DFT results

| compound | case | functional | remark | molecular ΔE_ads (negative for binding) [eV] |
|---|---|---|---|---|
| methylated a-SiO2 slab modeling SiOCH, bearing 2.8 Si-CH3 groups and 1.4 OH groups per nm² | MoO2Cl2 adsorbed on a full inhibitor layer of acetylacetone (enol) (bound by Hacac + OH* → C5H7O2* + H2O; 0.7 per nm²), 1.45 nm² cell | HSE06-D3(BJ)//r2SCAN+rVV10 | not checked against measurements; one patch of a glass that a learned potential made; the slab may have a lower form | -0.67 |
| bare Ru(0001) surface | dicarbonyl(cyclopentadienyl)(ethyl)ruthenium adsorbed on a full inhibitor layer of butanethiol (bound by BuSH → C4H9S* + ½ H2; 5.7 per nm²), less one molecule per cell,, 1.57 nm² cell | rev-vdW-DF2//r2SCAN+rVV10 | not checked against measurements | -0.53 |
| bare W(110) | MoCl5 adsorbed on a full inhibitor layer of hexanethiol (bound by HexSH → C6H13S* + ½ H2; 6.1 per nm²), less one molecule per cell,, 1.48 nm² cell | optB88-vdW//r2SCAN+rVV10 | not checked against measurements; it binds more strongly between the inhibitors; the adsorbed precursor is ionized, so this holds only at about one per cell; the reference layer relaxed to a lower form | -1.80 |
| amorphous Si3N4 surface with 4.3 NH2 nm⁻² and 4.3 NH nm⁻² | Mo(CO)6 adsorbed on a full inhibitor layer of CF3COOH (bound by CF3COOH + NH2* → C2O2F3* + NH3; 3.4 per nm²), less one molecule per cell,, 1.16 nm² cell | HSE06-D3(BJ)//r2SCAN+rVV10 | not checked against measurements; one patch of a glass that a learned potential made; the slab has a lower form | -0.66 |
| amorphous Al2O3 with 7.2 OH per nm² | MoO2Cl2 adsorbed on a full inhibitor layer of phenol (bound by phenol + OH* → C6H5O* + H2O; 3.6 per nm²), less one molecule per cell,, 1.11 nm² cell | HSE06-D3(BJ)//r2SCAN+rVV10 | not checked against measurements; one patch of a glass that a learned potential made; the slab has a lower form | -1.15 |